| Formula | Space group | Method | Remark | Result |
|---|---|---|---|---|
| HgInSBr | P3m1 | r2SCAN+rVV10 | - | mean atoms-in-molecules (AIM) basin volume for Hg 28.8 Å³; mean atoms-in-molecules (AIM) basin volume for In 20.7 Å³; mean atoms-in-molecules (AIM) basin volume for S 30.2 Å³; mean atoms-in-molecules (AIM) basin volume for Br 32.8 Å³ |
| hexagonal GaAuZr | P6₃mc | r²SCAN | - | shear modulus μ 66.7 GPa; tensile modulus 171 GPa; Poisson's coefficient ν 0.28; density ρ 10.7 g/cm^3; B 129 GPa; universal anisotropy index A^U 0.13 |
| monoclinic ordered YSe₀.₂S₀.₈ | C2/m | r²SCAN | - | ρλ along the worst axis 17.6 ×10⁻¹⁶ Ω m² |
| monoclinic Ni₂Zr₄S | C2/m | r²SCAN | - | C46 3.3 GPa |
| monoclinic SmPrTl₂S₄ | P2/m | r2SCAN+rVV10 | 4f levels left out | distance to the convex hull 2 meV atom⁻¹; density ρ 6.26 g/cm^3; ΔE_f with SOC -1.649 eV per atom |
| Rh2IrO6 | Pnnm | r²SCAN | - | reflectance (λ = 450 nm) 30 %; reflectance (λ = 550 nm) 26 %; reflectance (λ = 633 nm) 28 %; reflectance (λ = 650 nm) 28 % |
| monoclinic In₃K₂CsCl₆ | C2/m | r2SCAN+rVV10 | - | density-of-states mass of conduction electrons 0.61 mₑ; effective density of states in the conduction band at 300 K 1.2e+19 cm⁻³; energy separation to the next conduction band 0.50 eV; hole effective mass m_h* 2.6 mₑ; hole density-of-states effective mass 3.6 mₑ; effective DOS N_v (T = 300 K) 1.7e+20 cm⁻³ |
| triclinic Pd₈Ni₂Mg | P1̄ | r²SCAN | - | nickel 3d density of states at the Fermi energy per eV per nickel atom 0.90; palladium 4d density of states at the Fermi energy per eV per palladium atom 0.59 |